DFT results

1. the gas-phase ligand exchange GaF3 + Al(C2H5)3 → Ga(C2H5)F2 + Al(C2H5)2F: CCSD(T)//ωB97X-D3(BJ) (remark: not checked against measurements) H(products) − H(reactants) at 298 K -149.3 kJ mol⁻¹
2. SiF2 adsorbed on the Mo(110) surface precovered with 14.3 × 10^14 Si atoms/cm², lateral cell area: 1.12 nm²: rev-vdW-DF2 (remark: this method missed its lab check on clean surfaces) energy of adsorption (negative = exothermic) -1.65 eV, change in adsorbate binding energy from the clean surface (positive = weakened, negative = strengthened) 0.75 eV
3. amorphous InGaZnO4 (a-InGaZnO4), O atom (bonded to 2 In, 1 Ga and 1 Zn at 1.89 to 2.36 Å), undefected host, quenched structure no. 1: r2SCAN with semicore states (remark: such values missed their lab check; a learned potential made the glass) ¹⁷O quadrupole coupling constant (C_Q) 1.55 MHz
4. clean NiSi(010) (Pnma setting, b the shortest axis), reaction [C4H9S]* + HfCl4 → Cl* + [C4H9S]HfCl3* at a full inhibitor layer of butanethiol (bound by BuSH → C4H9S* + H*; 4.4 per nm²), 1.13 nm² supercell, gas pressure 10 Pa: transition-state theory on rev-vdW-DF2//r2SCAN+rVV10 (remark: not checked against measurements; other bonds change too; the product can fall back, so it assumes a further step that takes 1 s; the slab has a lower form; with estimated vibrations) log10(net TOF / s⁻¹) at 150 °C, without competing reactions -6.7, log10(net TOF / s⁻¹) at 250 °C, without competing reactions -7.9, log10(net TOF / s⁻¹) at 350 °C, without competing reactions -8.8
5. surface reaction SiHN(C(CH3)(NCH3))(CH3)(ads) → Me-amd(ads) + SiH(ads) on IrSi(011) (Si termination, b < a < c), Me-amd: N,N'-dimethylacetamidinate: optB88-vdW//rev-vdW-DF2 (remark: the same calculation in rev-vdW-DF2 missed its lab check; the saddle has no imaginary mode on a rigid slab) transition-state energy relative to the adsorbed reactant 0.88 eV
6. amorphous In-Ga-Zn oxide (In:Ga:Zn = 10:1:1), O atom (bonded to 3 In and 1 Ga at 1.88 to 2.23 Å), defect-free, quenched sample 4: r2SCAN (remark: such values missed their lab check; a learned potential made the glass) ¹⁷O quadrupole coupling constant (C_Q) -2.94 MHz, η (EFG) 0.21
7. clean CoSi2(111) surface with Si–Co–Si trilayer termination, C atom (in C4CoO4; bonded to O and Co, and to Co of the surface) of reacted Co2(CO)8 (split into 2 × C4CoO4 (on Co and Si)), adsorbed at an areal density of 0.91/nm²: r2SCAN on r2SCAN+rVV10 geometries (remark: other products may be lower) Bader effective charge of carbon in the ground state 0.71 e, net Bader charge of the core-ionized carbon atom, core-hole charge included 0.00 e, adsorbate's uptake of Bader electrons in response to core ionisation (overstates the charge transfer) 1.03
8. TaRhTe4 (No. 31), r²SCAN geometry, a < b < c setting: r2SCAN (remark: without dispersion, so weakly bound layers or chains may lie too far apart; its Fermi surface is small, so slight doping could change this greatly) areal ballistic conductance for transport normal to the (001) plane 0.0225 ×10¹⁵ S/m², areal ballistic conductance for transport normal to the (100) plane 0.0619 ×10¹⁵ S/m², areal ballistic conductance for transport normal to the (010) plane 0.0199 ×10¹⁵ S/m², areal ballistic conductance for transport normal to the (110) plane 0.0596 ×10¹⁵ S/m², areal ballistic conductance for transport normal to the (101) plane 0.0605 ×10¹⁵ S/m², areal ballistic conductance for transport normal to the (011) plane 0.0220 ×10¹⁵ S/m²
9. methylated amorphous SiO2 (a model of SiOCH), with 2.8 Si-CH3 and 1.4 OH per nm², reaction O-H* + Si(nPr)Cl3 → O-Si(nPr)Cl2* + HCl (Si(nPr)Cl3 = trichloro(propyl)silane), 1.45 nm² cell, gas at 10 Pa: transition-state theory on rev-vdW-DF2//r2SCAN+rVV10 (remark: this method missed its lab check on sticking probabilities; one patch of a glass that a learned potential made; the slab may have a lower form) Arrhenius activation energy at 250 °C, relative to the adsorbed state 1.08 eV, log10 of the surface reaction rate constant relative to the adsorbed state, k in s⁻¹, T = 250 °C 0.7, log10 of the rate constant of the reverse reaction in s⁻¹ at 250 °C -1.7, log10 of the reaction probability per impingement at T = 250 °C -11.7
10. one F atom replacing one O atom in amorphous In-Zn oxide (In:Zn atomic ratio 1:2), at an O site originally bonded to Zn at 2.02 Å, In at 2.09 Å, In at 2.13 Å, Zn at 2.22 Å, Fermi level at the conduction band minimum, against ½F2 and ½O2: HSE06 (relaxed in HSE06) (remark: a learned potential made the glass; not checked against measurements; one site in one model; may include the glass's own relaxation; the ion has left its site, so it's more like an interstitial near a neutral vacancy) formation energy of the defect in the -1 charge state -0.32 eV
11. ordered InAs0.25P0.75 (No. 215), interstitial Cl (Cl_i), ordered structure, atoms exchanged with the bulk elements: rev-vdW-DF2 with HSE06 band edges (remark: a lower state may be missing; not checked against measurements) formation energy with the Fermi level at midgap 0.77 eV, preferred defect charge q with the electron chemical potential at mid-gap 1 e
12. amorphous oxide with a metal composition of In:Ga:Zn = 1:3:6, O atom (neighbours Zn at 1.93 Å (which has 4 O), In at 2.14 Å (6 O), In at 2.15 Å (5 O); 5.01 Å from the defect) at an O vacancy holding two H (charge +1; as two H on metals; the missing O was bonded to 4 Zn; nearest metals Zn at 1.8 Å, Zn at 2.1 Å, Zn at 2.5 Å, Zn at 2.8 Å and Ga at 3.4 Å): HSE06 on r2SCAN geometries (remark: a learned potential made the glass; the structure isn't a minimum in HSE06; this form is never the stable one in HSE06) atomic s spin population ρ_s in the PAW sphere 0.003 electrons, spin-up minus spin-down p occupancy of the atom's PAW sphere 0.163 electrons
13. H2* dissociation to 2 H* on Ir(111): r2SCAN+rVV10//rev-vdW-DF2 (remark: the same calculation in rev-vdW-DF2 missed its lab check; a stray imaginary mode, so a lower structure may lie near; the saddle is mainly another motion than the bond's breaking) transition-state energy relative to the adsorbed reactant 0.00 eV, E_TS − E(gas-phase reactant) -0.06 eV
14. perovskite SrTiO3 with 1 Ti replaced by Sn in a supercell of 8 formula units, stress-free, space group R3: DD-PBE0 on r2SCAN+rVV10 geometries (remark: not checked against measurements) calculated electronic band gap 3.7 eV
15. reaction Ru(C6H6)(chd)(g) + SiH3CH3(g) → RuSi(s) + 13/6 C6H6(g) + 7/2 H2(g), chd: 1,3-cyclohexadiene: RPBE//rev-vdW-DF2 (remark: this method missed its lab check, putting depositions too far uphill) reaction energy (electronic) -1.70 eV, Gibbs free energy change at 200 °C for gaseous reactants and products each at 1 bar -4.21 eV, Gibbs free energy change at 300 °C for gaseous reactants and products each at 1 bar -4.64 eV, Gibbs free energy change at 400 °C for gaseous reactants and products each at 1 bar -5.08 eV
16. Al3Sc (scandium trialuminide) (No. 221), substitutional Sc solute on the Al site at a coherent (111) twin boundary, mirror-related twin domains: PBEsol on rescaled r2SCAN geometries (VASP) (remark: not checked against measurements) E_seg at the site nearest the fault plane, negative for binding 0.020 eV, E_seg at the most stable site near the fault, negative for binding -0.075 eV